Calculations on Mg3Ga4Al2Te12 [P1] with r²SCAN yield a G-modulus of 14 GPa and an elastic modulus (E) of 34 GPa.
With r²SCAN, we obtain for Bi$_{7}$PbNaSi$_{6}$O$_{24}$ [P3] a G-modulus of 33 GPa and an elastic modulus (E) of 82 GPa.
With r²SCAN, we obtain for the potassium telluride KTe$_{2}$ [I4/mcm] a G-modulus of 9.4 GPa and an elastic modulus (E) of 24.4 GPa.
With r²SCAN, we obtain for the barium iron arsenide BaFe$_{2}$As$_{2}$ [I4/mmm] a G-modulus of 36 GPa and an elastic modulus (E) of 90 GPa.
Calculations on the sodium thorium osmium silicide Na$_{2}$ThOs$_{4}$Si$_{4}$ [I4/mmm] with r²SCAN yield a G-modulus of 52 GPa and an elastic modulus (E) of 130 GPa.
With r²SCAN, we obtain for TaAlCaBaO$_{6}$ [F$\bar{4}$3m] a G-modulus of 106 GPa and an elastic modulus (E) of 266 GPa.
With r²SCAN, we obtain for MgGe3O7 [P-1] a G-modulus of 107 GPa and an elastic modulus (E) of 274 GPa.
With r²SCAN, we obtain for Zr$_{6}$ReZn$_{5}$ intermetallic [Cmmm] a G-modulus of 53 GPa and an elastic modulus (E) of 138 GPa.
Calculations on the zinc beryllium sulfide Zn$_{22}$Be$_{3}$S$_{24}$ [P1] with r²SCAN yield a G-modulus of 35 GPa and an elastic modulus (E) of 90 GPa.
Calculations on CaZrO3 [R3c] with r²SCAN yield a G-modulus of 78 GPa and an elastic modulus (E) of 200 GPa. Measurements on CaZrO3 (Pnma) find a Young's modulus of 180 GPa (ceramic).
With r²SCAN+U, we obtain for Fe$_{5}$B$_{4}$O$_{12}$ [P$\bar{1}$] a G-modulus of 58 GPa and an elastic modulus (E) of 151 GPa.
With r²SCAN, we obtain for Ca$_{2}$Sb$_{2}$O$_{5}$ [P2$_{1}$/m] a G-modulus of 17 GPa and an elastic modulus (E) of 44 GPa.
With r²SCAN, we obtain for DyLa3Ni4 [P3m1] a G-modulus of 10 GPa and an elastic modulus (E) of 28 GPa.
Calculations on ZnAl [R-3m] with r²SCAN yield a G-modulus of 27 GPa and an elastic modulus (E) of 74 GPa.
Calculations on the rubidium magnesium antimonide RbMgSb [P4/nmm] with r²SCAN yield a G-modulus of 14 GPa and an elastic modulus (E) of 35 GPa.
Calculations on Zr2CuSb3 [P-4m2] with r²SCAN yield a G-modulus of 48 GPa and an elastic modulus (E) of 123 GPa.